First-principles data

rev-vdW-DF2 run on surface reaction AlI_ad → Al_ad + I_ad on the Al termination of NiAl(100) (remark: this method puts whole depositions too far uphill) finished: energy of reaction with all species adsorbed separately = -0.48 eV
PW6B95-D3(BJ)//ωB97X-D3(BJ) run on reactant complex of the gas-phase abstraction Rh(EtCp)(CO)2 + Cl → Rh(cyclo[C(CH2CH2)CHCHCHCH])(CO)2 + HCl, calculated as a doublet (remark: not checked against measurements) finished: enthalpy change from the free reactants at 298 K = -152.9 kJ/mol
HSE06-D3(BJ)//r2SCAN+rVV10 run on silanol-terminated SiO₂(101) in the α-cristobalite structure, α_OH = 4.9 OH/nm² (single silanols only), reaction O-Fe(iPr-amd)* + H2O + H2O → O-Fe(OH)* + HiPr-amd + H2O (co-reactant's ligand exchange; following O-H* + Fe(iPr-amd)2 → O-Fe(iPr-amd)* + HiPr-amd; the grafted Fe is bonded to one O and one OH of the surface; iPr-amd = N,N'-diisopropylacetamidinato), periodic surface cell, 1.63 nm² (remark: r2SCAN+rVV10 missed its lab check on barriers) finished: activation barrier from the adsorbed state = 0.34 eV, transition-state energy relative to the separated reactants = -1.01 eV, reverse reaction barrier relative to the adsorbed product state = 0.34 eV, overall activation energy, largest rise from any state to a later one, with desorption included = 2.16 eV
r2SCAN+rVV10 run on β-Si₃N₄(101̄0) carrying NH₂ at 4.5 per nm² and NH at 4.5 per nm², with 1.5 NH₂ per nm² converted to Br, 1.32 nm^2 surface supercell finished: HOMO level of the slab's upper half relative to vacuum = -5.37 eV, LUMO energy of the top half of the slab with respect to the vacuum level = -1.02 eV
PW6B95-D3(BJ)//ωB97X-D3(BJ) run on reactant complex of the gas-phase ligand exchange Ni(Me-amd)2 + AlH3 → NiH(Me-amd) + AlH2(Me-amd), singlet; Me-amd: N,N'-dimethylacetamidinate (remark: not checked against measurements; spin-contaminated) finished: enthalpy change from the free reactants at 298 K = -141.7 kJ/mol
DFT (r2SCAN) run on polar orthorhombic (Pca21) Hf0.5Zr0.5O2 with Ba on 3.12% of the cation sites and Ta on 6.25% of the cation sites, stress-free, one quasi-random Zr15Hf14Ta2BaO64 cell, single domain, axis 1 the long one and 3 along the polarization as counted from fluorite (remark: not checked against measurements) finished: stiffness coefficient C44 = 85 GPa, stiffness coefficient C55 = 81 GPa, stiffness coefficient C66 = 119 GPa
PBE0-D3(BJ)/SMD//B3LYP-D4 run on the aqueous oxidation of the Si-Si bond of SiH(OSiH3)2-SiH3 (a cluster model of silicon's native oxide) by H2O2 with HCl, 3 further explicit waters, etchant at 1 mol/L, its parts already together, one-step oxidation (remark: this method missed its lab check) finished: ΔG‡(25 °C, largest rise from reactants or any earlier minimum) = 108.0 kJ/mol, log10 of the per-bond transition state theory rate in s⁻¹ at 25 °C with 1 M preformed etchant complex = -6.1
r2SCAN+rVV10 run on Si(100)(2×1) with two H atoms per dimer (one on each Si), etch step (*Si)2(*SiH)SiH + H2O2(g) → (*Si)2SiH(OH) + *SiH(OH) (H2O2 breaking the Si-Si dimer bond; biaxially strained by -2%), supercell cross-section 1.14 nm² finished: shorter newly formed Si-O bond length in the product = 1.63 Å, longer new Si-O bond, product-state length = 1.68 Å
optB88-vdW//rev-vdW-DF2 run on Al(CH3)2Cp adsorbed on Al/Cu-terminated θ-CuAl2(101) (remark: the same calculation in rev-vdW-DF2 missed its lab check) finished: formation energy (against Al(CH3)2Cp(g)) = -1.30 eV, E_form (ref. Al(s), CH₄(g), H₂(g)) = 5.54 eV
RPBE//r2SCAN+rVV10 run on otherwise clean germanium (001)-(2×1) surface, reaction SbH* → Sb* + H* (decomposition of an adsorbed fragment; the group's H moves to a surface Ge atom that is two bonds from its site) bridging the two atoms of one dimer (Ge and Ge), periodic surface cell, 2.56 nm² (remark: r2SCAN+rVV10 missed its lab check on barriers) finished: activation energy E_a = 0.78 eV, reverse activation energy = 0.61 eV
DFT (r2SCAN) run on nickel monosilicide in #62, Br interstitial (Brᵢ), Br replaces Si, displaced Si sits on a Ni site, displaced Ni goes off-lattice (lowest-energy site), 6 Ni/3 Si neighbours finished: energy quantum of the softest of the three localised bromine vibrations with the host held fixed = 17 meV, Br vibrational energy ħω (middle of three modes, frozen host lattice) = 18 meV, ħω_max of the three Br modes (fixed host) = 21 meV
PBEsol on r2SCAN geometries run on tantalum disilicide in #180, In substituting for Ta (In_Ta) (remark: not checked against measurements) finished: dissolution energy of In with elemental bulk In and Ta as reference states = 4.77 eV
HSE06 ΔSCF on r2SCAN+rVV10 geometries run on bare AlN(101̄0) surface, Ru atom (bonded to 5 C, and to 2 N and 2 Al of the surface) of adsorbed RuCp2 (with a ligand detached from its metal), 1.08 nm⁻² coverage (remark: not checked against measurements; partly dissociated, with a bond stretched by over 18%; less sure for a transition metal in a compound) finished: core-level Ru 3d5/2 binding-energy shift (relative to Ru bonded to 10 C in gaseous RuCp2) = 0.53 eV
CCSD(T)//ωB97X-D3(BJ) run on the gas-phase dissociative electron attachment e⁻ + HfCl3(OEt) → HfCl2(OEt)⁻ + Cl (remark: not checked against measurements) finished: thermochemical reaction threshold ΔE(0 K) = 4.21 eV
PBEsol on r2SCAN geometries run on an extra Si atom in amorphous W39Si23N38, relaxed from the largest voids, mean over sites (remark: not checked against measurements; a learned potential made the glass; the glass settled further at some sites) finished: insertion energy relative to bulk Si = -0.51 eV
binary-encounter-Bethe (BEB) theory on G0W0 levels//ωB97X-D3(BJ) run on gaseous InClI, name: chloroiodoindium (remark: this method missed its lab check) finished: maximum total electron-impact ionization cross section = 13.4 Å²
HSE06 on r2SCAN geometries run on AlN (P63mc) with P on 2.78% of the N sites (1.3×10²¹ cm⁻³), periodic array of neutral dopants, at the undoped r2SCAN lattice, no spin-orbit coupling (remark: not checked against measurements; the valence band edge is ill-defined) finished: computed mean energy of the lowest P p level in the gap (above the valence band edge) = 0.27 eV, computed bottom of the lowest P p level in the gap (above the valence band edge) = 0.27 eV, computed top of the lowest P p level in the gap (above the valence band edge) = 0.27 eV, filling of the lowest P p level in the gap = 100 %, share on P of the lowest P p level in the gap = 40 %
PBE0-D3(BJ)/SMD//B3LYP-D4 run on Si-Si bond of the SiGe cluster model Si(OH)₃-Si(GeH₃)₃ undergoing oxidation by peroxyacetic acid in aqueous solution, explicit solvation by 3 extra waters, 1 molar etchant, oxidation in more than one elementary step (remark: this method missed its lab check) finished: reactant-complex free energy at 25 °C, referenced to the free reactants = 5.7 kJ/mol, Gibbs free energy of the first transition state (Si-O bond formation and H transfer) relative to the separated reactants at 25 °C = 72.2 kJ/mol, relative Gibbs energy of intermediate 1 (adduct, 25 °C, separated reactants = 0) = 55.5 kJ/mol, ΔG(separated reactants → adduct Int2) at 25 °C = 45.1 kJ/mol, Gibbs energy of the third transition state relative to the separated reactants (Si-O forming, Si-Si breaking, O-O breaking and H transfer, 25 °C) = 57.8 kJ/mol, free energy of the product complex with respect to the isolated reactants at 25 °C = -486.6 kJ/mol
RPBE on r2SCAN geometries run on vanadium nitride in #187, vacancy-mediated Ir diffusion, N-site species + V_N pair, chemical-potential range cut off by elemental precipitation or spontaneous vacancies, stability against other compounds not imposed (remark: the same calculation in r2SCAN missed its lab check; may not be converged with the cell's size; an upper bound; diffusion in real samples may be far faster) finished: V-rich activation energy for diffusion via equilibrium vacancies = 3.08 eV, N-rich activation energy for diffusion via equilibrium vacancies = 5.03 eV
HSE06 ΔSCF on r2SCAN+rVV10 geometries run on pristine (1̄11) facet of m-ZrO₂, surface Zr atom (bonded to 6 O, and to F of the adsorbate; 1.1 Å below the adsorbate-free surface's top heavy atom; one of 3 alike) beside intact adsorbed WF6, 0.75 nm⁻² coverage (remark: its lab check passed, but had no case like this; its calibration, in a metal, may not carry over; at best metastable, as a reacted form is lower; less sure for a transition metal in a compound) finished: Zr 3d5/2 binding energy (referenced to the vacuum level of the adsorbate-free surface, calibrated to one measured line) = 187.01 eV
r2SCAN+rVV10//rev-vdW-DF2 run on NO on Ir(100), cell cross-section 1.19 nm^2 (remark: a forced packing, past saturation) finished: E_ads per adsorbate at 14.3 nm⁻² (average, negative = bound) = -2.06 eV, E_ads per adsorbate at 15.1 nm⁻² (average, negative = bound) = -1.81 eV
transition-state theory on HSE06-D3(BJ)//r2SCAN+rVV10 run on bare GaAs(110) surface, reaction WF6 → WF5* + F* (dissociative adsorption), periodic surface cell, 1.35 nm² (remark: r2SCAN+rVV10 missed its lab check on barriers) finished: log10 of the rate constant in s⁻¹ from the adsorbed state at 300 °C = 8.1, log10 of the rate constant in s⁻¹ from the adsorbed state at 400 °C = 8.7
HSE06 on r2SCAN geometries run on amorphous Ga-Zn oxide (Ga:Zn = 1:5), O atom (bonded to 1 Ga and 3 Zn at 1.83 to 2.14 Å), defect-free, quenched sample 3 (remark: such values missed their lab check; a learned potential made the glass) finished: ¹⁷O quadrupolar coupling constant C_Q = -2.73 MHz
HSE06 ΔSCF on r2SCAN+rVV10 geometries run on pristine (1̄11) facet of m-HfO₂, C atom (in C3H7O; bonded to H, O and 2 C) of the adsorbed product of the step Ti(OiPr)4 → Ti(OiPr)3* + OiPr*, 0.76 nm⁻² coverage (remark: its lab check passed, but had no case like this; the product may have lower forms) finished: C 1s binding energy (referenced to the vacuum level of the adsorbate-free surface, calibrated to one measured line) = 291.23 eV
optB86b-vdW on r2SCAN geometries run on NbSi2 in P6222, In on Nb's site, rich limits set by the pure elements or spontaneous vacancies, ignoring other compounds (remark: not checked against measurements) finished: defect formation energy of dissolved In, Nb-rich chemical potentials, bulk In reference = 4.57 eV, defect formation energy of dissolved In, Si-rich chemical potentials, bulk In reference = 2.98 eV
binary-encounter-Bethe (BEB) theory on G0W0 levels//ωB97X-D3(BJ) run on gaseous WCp(NO), name: (cyclopentadienyl)(nitrosyl)tungsten (remark: not checked against measurements; a ground state's spin is unsure; spin-contaminated) finished: maximum total electron-impact ionization cross section = 22.3 Å², energy of the electron-impact ionisation cross-section maximum = 72 eV
harmonic transition-state theory on optB88-vdW//rev-vdW-DF2 run on reaction Ru(cymene)* + O* → Ru(cyclo[C(C(CH3)2)CHCHC(CH3)CHCH])* + OH* on Ru(10-11), cymene: p-cymene (remark: the same calculation in rev-vdW-DF2 missed its lab check on barriers; an adsorbate's ring lies on the surface, and has nearly left its metal; the barrier may be too low, as DFT didn't follow the whole path) finished: 300 °C reverse rate constant per site at unit coverages, log10(k/s⁻¹) = 2.0
LAK on r2SCAN geometries run on a-InGaZnO₄, O atom (bonded to 1 In and 2 Ga; 3.38 Å from the defect) at an O vacancy (charge +2; the missing O was bonded to 2 Ga and 1 Zn; nearest metals Zn at 2.1 Å, Ga at 2.4 Å, Zn at 2.9 Å, Ga at 2.9 Å and In at 3.1 Å) (remark: such values missed their lab check; a learned potential made the glass) finished: ¹⁷O quadrupolar coupling constant C_Q = 5.10 MHz
RPBE//rev-vdW-DF2 run on SiH₂I₂ adsorbed on the Si-terminated (110) face of Mo₃Si after preadsorption of 3.7 N(CH₃)₂ species per nm², cell cross-section 1.35 nm^2 (remark: the same calculation in rev-vdW-DF2 missed its lab check on clean surfaces; the layer rearranges into a higher form than its reference, and a lower one may exist; the search may have missed a lower arrangement of the layer) finished: adsorption energy ΔE_ads (exothermic negative) = 0.44 eV
ωB97M-V/SMD//B3LYP-D4 run on the second transition state in the aqueous cleavage of the Ge-Ge bond of Ge(OH)3-GeH3 (a cluster model of germanium) by HF2⁻ with NH4⁺, 3 further explicit waters, etchant at 1 mol/L, its parts already together, associative path; at this point: Ge-Ge breaks finished: Ge-Ge WBO (bond to leaving group) = 0.08, IAO charge on the central Ge atom = 1.82 e, leaving Ge atom charge (IAO) = -0.39 e
LAK on r2SCAN geometries run on MgZnO2 (Pmc21) with Nb on 6.25% of the Zn sites (1.3×10²¹ cm⁻³), ordered alloy, periodic array of neutral dopants, at the undoped r2SCAN lattice, no spin-orbit coupling (remark: not checked against measurements) finished: E − E_VBM of the second-lowest majority-spin Nb d level in the conduction band, band average = 5.19 eV, onset of the second-lowest majority-spin Nb d-derived conduction-band level above the VBM = 5.02 eV, top of the second-lowest spin-majority Nb d sub-band lying in the conduction band relative to the valence band maximum = 5.75 eV, filling fraction of the second-lowest Nb d level in the conduction band for the majority spin = 0.0 %, Nb weight of the second-lowest majority-spin Nb d level in the CB = 62 %
DD-r2SCAN run on zircon-type hafnium silicate, La-H pair (La_Hf–Hᵢ), energetically preferred configuration in each charge state (remark: the supercell may bias an open shell's anisotropy; not checked against measurements) finished: lowest eigenvalue of the elastic dipole tensor in charge state +1, with the Fermi level at the VBM (positive for lattice expansion) = 25.0 eV, elastic dipole tensor, middle principal component, q = +1, E_F at VBM, positive if the defect expands the lattice = 30.1 eV, elastic dipole tensor, max. principal value (q = +1, E_F at VBM, > 0 for expansion) = 35.1 eV